Task: estimate the r2SCAN+rVV10 result for amorphous SiN:H (35 at.% Si, 40 at.% N and 25 at.% H, 2.062 g/cc) (remark: a learned potential made the glass; this method failed its lab check; its conductivities tend to be low).
Answer: κ_AF(600 K) 0.907 W/(m·K)

Q: What does r2SCAN+rVV10 give for amorphous GeSbTeSe (atomic ratio Ge:Sb:Te:Se = 7:54:25:14) (remark: a learned potential made the glass; this method failed its lab check; its conductivities tend to be low)?
A: The κ_AF(100 K) is 0.151 W/(m·K), the κ_AF(150 K) is 0.157 W/(m·K), the κ_AF(200 K) is 0.160 W/(m·K), the κ_AF(250 K) is 0.161 W/(m·K), the κ_AF(400 K) is 0.162 W/(m·K) and the κ_AF(500 K) is 0.162 W/(m·K).

Q: What does r2SCAN+rVV10 give for amorphous Ga20.8Zn13W5.5O60.7 (remark: a learned potential made the glass; this method failed its lab check; its conductivities tend to be low)?
A: The κ_AF(600 K) is 0.806 W/(m·K).

Q: What does r2SCAN+rVV10 give for amorphous Si34.3Zr5.6O20.4N39.6 (remark: a learned potential made the glass; this method failed its lab check; its conductivities tend to be low)?
A: The κ_AF(600 K) is 1.36 W/(m·K).